Calculated properties

With r²SCAN, we obtain for the (010) surface of Sc6O5 (C2/m) (9.4 Å film) a surface formation energy of 1.62 J m-2.

Calculations on the (11-20) surface of BaMgPdAl (R3m) (4.5 Å film) with MACE-MPA-0 (machine-learned potential) yield a surface formation energy of 0.67 J m-2.

Calculations on the (10-10) surface of Y3PtGa3Sn2 (P-62m) (6.3 Å film) with optB88-vdW (remark: doubtful: it includes the strain energy of another functional's geometry) yield a surface formation energy of 0.85 J m-2.

Calculations on the (001) surface of monoclinic NaSbS2 (C2/c) (14.2 Å film) with PBEsol+D3 (remark: doubtful: it includes the strain energy of another functional's geometry) yield a surface formation energy of 0.44 J m-2.

With DFT-LDA, we obtain for the (010) surface of Au2GeBi2 (P-1) (12.0 Å film) (remark: doubtful: it includes the strain energy of another functional's geometry) a surface formation energy of 0.85 J m-2.

Calculations on the (001) surface of Ca2W2N5 (C2/m) (11.4 Å film) with r²SCAN yield a surface formation energy of 0.82 J m-2.

With SevenNet-l3i5+D3(BJ) (machine-learned potential), we obtain for the (100) surface of Ca4ZnO5 (I4) (11.0 Å film) a surface formation energy of 1.22 J m-2.

With DFT-LDA, we obtain for the (100) surface of NiAl2 (I4/mmm) (6.0 Å film) (remark: doubtful: it includes the strain energy of another functional's geometry) a surface formation energy of 1.70 J m-2.

Calculations on the (11-20) surface of Ti4SiC2As (P-6m2) (4.6 Å film) with vdW-DF3-opt1 (remark: doubtful: it includes the strain energy of another functional's geometry) yield a surface formation energy of 2.50 J m-2.

Calculations on the (10-10) surface of Mg5Zn (R32) (9.2 Å film) with GGA-PBEsol yield a surface formation energy of 0.77 J m-2.

Calculations on the (100) surface of Sc2Zn2Sn (P4/mbm) (6.8 Å film) with r²SCAN yield a surface formation energy of 1.27 J m-2.

With r²SCAN, we obtain for the (010) surface of Co2PtNi3 (Amm2) (6.4 Å film) a surface formation energy of 2.27 J m-2.

With r²SCAN, we obtain for the (10-10) surface of ScPd2In2 (P-3m1) (11.8 Å film) a surface formation energy of 1.43 J m-2.

With GGA-PBEsol, we obtain for the (100) surface of Li2MgTiO4 (I-4m2) (8.1 Å film) a surface formation energy of 0.68 J m-2.

Calculations on the (110) surface of Rh8Cu (I4/mmm) (11.3 Å film) with HSE (remark: doubtful: it includes the strain energy of another functional's geometry) yield a surface formation energy of 2.44 J m-2.

In the lab, Co (β (HCP), P63/mmc) shows a mean surface energy of 2.1 J/m². With EAM (force field), we obtain for the (0001) surface of hcp Co (P63/mmc) (9.9 Å film) a surface formation energy of 2.31 J m-2.

Calculations on the (100) surface of NaNiO2 (Pmmn) (7.0 Å film) with HSE (remark: doubtful: it includes the strain energy of another functional's geometry) yield a surface formation energy of 1.02 J m-2.

Calculations on the (11-20) surface of NiCo2Ge2 (P-6m2) (7.7 Å film) with MACE-MPA-0 (machine-learned potential) (remark: not the ground state) yield a surface formation energy of 1.38 J m-2.

Calculations on the (001) surface of Y2Ta2C3 (C2/m) (16.3 Å film) with r²SCAN yield a surface formation energy of 1.90 J m-2.

With SevenNet-l3i5 (machine-learned potential), we obtain for the (110) surface of V4MoMn5 (P4/mmm) (8.1 Å film) a surface formation energy of 2.95 J m-2.

Calculations on the (110) surface of TaVRuAl (F-43m) (4.4 Å film) with r²SCAN yield a surface formation energy of 2.53 J m-2.

With MACE-MPA-0 (machine-learned potential), we obtain for the (110) surface of RuIr2Co (P4/mmm) (5.7 Å film) a surface formation energy of 2.77 J m-2.

Calculations on the (100) surface of TaAlB (Cmcm) (6.6 Å film) with PET-OMat-S (machine-learned potential) yield a surface formation energy of 2.69 J m-2.

Calculations on the (100) surface of CoNi2Zn (I4/mmm) (7.1 Å film) with DFT-LDA (remark: doubtful: it includes the strain energy of another functional's geometry) yield a surface formation energy of 2.80 J m-2.

Calculations on the (001) surface of Zr4TiC5 (I4/mmm) (11.5 Å film) with HSE (remark: doubtful: it includes the strain energy of another functional's geometry) yield a surface formation energy of 1.72 J m-2.

With DFT-LDA, we obtain for the (100) surface of Sc4Ga2O (I4/mmm) (4.2 Å film) (remark: doubtful: it includes the strain energy of another functional's geometry) a surface formation energy of 1.44 J m-2.

Calculations on the (11-20) surface of BaPd2Ge (P63/mmc) (10.9 Å film) with HSE (remark: doubtful: it includes the strain energy of another functional's geometry) yield a surface formation energy of 0.81 J m-2.

Calculations on the (001) surface of RbClF (I4/mmm) (9.2 Å film) with rSCAN (remark: doubtful: it includes the strain energy of another functional's geometry) yield a surface formation energy of 0.21 J m-2.

Calculations on the (100) surface of K2LiScCl6 (I4/m) (10.3 Å film) with MACE-MPA-0+D3(BJ) (machine-learned potential) yield a surface formation energy of 0.45 J m-2.

Calculations on the (010) surface of Ga2AlPAs2 (Imm2) (5.9 Å film) with r²SCAN yield a surface formation energy of 0.77 J m-2.

Calculations on the (001) surface of NbMoSi (Pnma) (8.0 Å film) with PET-MAD-S 1.6 (machine-learned potential) yield a surface formation energy of 2.71 J m-2.

With r²SCAN, we obtain for the (100) surface of Au5Cu2 (C2/c) (12.6 Å film) a surface formation energy of 1.18 J m-2.